Simulation summary

Calculations on an Al-for-Si substitution (next to 2 Hf, 2 Mo and 2 Pt) in HfMoPt4Si6 [Pm] (1 out of 12) with rev-vdW-DF2 (remark: doubtful: it includes the strain energy of another functional's geometry) yield a ΔE_sub of 0.5 eV.